Computed values

Calculations on the adsorbed-state conversion of Hf(NH)Br₄ into Hf(HBr)NBr₃ on (100)-oriented HfN with hafnium/nitrogen surface termination with RPBE//rev-vdW-DF2 (remark: no saddle was found on the path) yield an E_max(proposed path) − E(adsorbed reactant) of 2.23 eV. With optB88-vdW//rev-vdW-DF2, we obtain for the reaction Al(CH3CH(CH2)CH3)2(CH3)* → Al(CH3CH(CH2)CH3)(CH3)* + CH3CH(CH2)CH3* on Al-terminated D023-ZrAl3(110) (remark: the same calculation in rev-vdW-DF2 missed its lab check; no saddle, as the path falls straight to the products) an E_max(proposed path) − E(adsorbed reactant) of 0.09 eV and a maximum energy along the proposed reaction path, relative to the gas-phase reactant of -1.37 eV. Calculations on the reaction Mo(N(CH3)2)4* → Mo(N(CH3)2)3* + N(CH3)2* on Si-terminated tetragonal MoSi2(112) with RPBE//rev-vdW-DF2 (remark: the barrier may be far too high, as the path may not begin at the reactant's lowest pose; no saddle, as the path falls straight to the products; further bonds break past the saddle) yield an E_max(proposed path) − E(adsorbed reactant) of 0.40 eV and a maximum energy along the proposed reaction path, relative to the gas-phase reactant of 0.11 eV. Calculations on the reaction AlH2(Cp)* → AlH(Cp)* + H* on Al/Cu-terminated η2-CuAl(001) (axes b < c < a) with optB88-vdW//rev-vdW-DF2 (remark: the same calculation in rev-vdW-DF2 missed its lab check; no saddle was found on the path) yield an E_max(proposed path) − E(adsorbed reactant) of 0.37 eV and a maximum energy along the proposed reaction path, relative to the gas-phase reactant of -1.82 eV.